* Pb3LaO4I [Cmcm, #63]: HSE06+D3 volume 20.7 Å³/atom